Simulation summary

According to HSE06+D3(BJ), C9H5N in P-1 (remark: doubtful) has an electron effective mass of 1.95 m0.
At the r²SCAN+D3(BJ) level, C<sub>18</sub>H<sub>4</sub>F<sub>4</sub>N<sub>4</sub>S<sub>4</sub> in P-1, No. 2 (pressure: 2 GPa) (remark: doubtful) shows an electron effective mass of 0.80 m0.
At the PBEsol level, copper(II) metavanadate (CuV<sub>2</sub>O<sub>6</sub>) in P-1, No. 2 (remark: doubtful) shows an electron effective mass of 3.17 m0.
According to GLLB-SC, hexagonal cadmium(II) telluride (shear strain of +3% between the [0001] and [11-20] directions) has an electron effective mass of 0.08 m0. In the lab, unstrained CdTe (zincblende, F-43m) shows an electron mass of 0.1 m_e (300 K).
According to rSCAN, cadmium tin diphosphide (CdSnP<sub>2</sub>) in P-4m2, No. 115 has an electron effective mass of 0.04 m0. Measurements on CdSnP2 (I-42d) find an electron mass of 0.035 m_e (density-of-states).
According to PBEsol, Ta3V3N10 in Amm2 (-0.5% biaxial strain in the (001) plane) has an electron effective mass of 0.46 m0.
According to r2SCAN, BaNaSeF in P4/nmm has an electron effective mass of 0.35 m0.
According to GLLB-SC, Ga<sub>6</sub>PAs<sub>5</sub> in C2, No. 5 (uniaxial strain ε = +1% along [100]) has an electron effective mass of 0.05 m0.